DFT results

1. AsB2Sb (#8), Cm atomic arrangement with 56% mixed pairs: r2SCAN relative energy vs. the Cm ordering with 44% heteroatomic pairs -11.12 meV atom⁻¹
2. Zn2SSe (Cm), Cm order with 61% unlike pairs: LDA relative energy vs. the Cm ordering with 44% heteroatomic pairs -3.550 meV atom⁻¹